Ti2PbSrO6 [#121] by PBE -> volume 12.4 Å³/atom
InSbSe3 [#160], -1.5% biaxial strain in the (0001) plane by r2SCAN+D3(BJ) -> lowest optical phonon at the zone centre (negative if imaginary) 43.65 cm⁻¹
Ru3NbZr2Si3 [#38], -1% uniaxial strain along [010] by PET-OMAD-S (machine-learned potential) -> volume 15.1 Å³/atom
SnSi4 [#8], +0.5% biaxial strain in the (010) plane by PBE (remark: doubtful: the gap is so narrow that the bands may be inverted) -> hole mass (harmonic mean over directions) 0.181 m_e
B20 CoSi, +1% uniaxial strain along [001] by GFN1-xTB (tight binding) -> energy relative to the unstrained cell 0.846 meV/atom, uniaxial stress, positive in tension 2.320 GPa
PdRuMn6 [#187] by MACE-MPA-0 (machine-learned potential) -> volume 12.7 Å³/atom
WNbS2Se2 [P3m1], -3% biaxial strain in the (0001) plane by PBE+D3(BJ) -> density of states within about 0.2 eV of the Fermi level 0.473 states/eV per atom, energy relative to the unstrained cell 27.74 meV/atom, mean in-plane stress, positive in tension -7.742 GPa
AlGa2InSb4 [#8], at 3 GPa by mBJ -> computed band gap 0.83 eV